Calculated properties

formula & space group & case & method & remark & calculated bandgap [eV] \\
\hline
Rb2LiRhBr6 & P-3m1 & - & HISS & - & 3.69 \\
CuGa2AsTe2 & F222 & - & DFT-HSE06 & - & 0.87 \\
CdCo2F6(11-20) surface & P-31m & film thickness 10.3 Å & HISS & - & 5.29 \\
W2Mo13 & P-1 & (100) surface, 10.2 Å film & DFT-HSE06 & - & 0.00 \\
Pb2SnSTe2(11-20) surface & P3m1 & film thickness 6.6 Å & DFT-HSE06 & - & 0.99 \\
YbGa(110) surface & Pm-3m & film thickness 12.4 Å & DFT-r2SCAN & 4f levels left out & 0.00 \\
Ba8Zn3HgO12 & P1 & - & DFT-HSE06 & - & 3.56 \\
Nb6CuPb & Pm-3 & - & HSEsol & - & 0.00 \\
BaHfS3 (barium hafnium sulfide) & R-3c & - & DFT-HSE06 & - & 1.99 \\
β-Na2ThF6(10-10) surface & - & film thickness 15.6 Å & DFT-HSE06 & - & 8.54 \\
FeBi2F8(001) surface & C2/m & film thickness 8.8 Å & DFT-PBEsol & - & 0.15 \\
Sr2Zr3O8(110) surface & C2/m & film thickness 11.2 Å & DFT-PBEsol & - & 3.81 \\
Ag5Cu & - & (010) film, about 8 Å thick ({11-20} on the underlying hexagonal axes) & DFT-r2SCAN & - & 0.00 \\
B2NP(110) surface & Pmc2_1 & film thickness 7.5 Å & DFT-HSE06 & - & 1.93 \\
ScAu2Zn2Ga(11-20) surface & P-3m1 & film thickness 8.9 Å & DFT-HSE06 & - & 0.00 \\
TaTi2WMo2 & P4/mmm & - & DFT-r2SCAN & - & 0.00 \\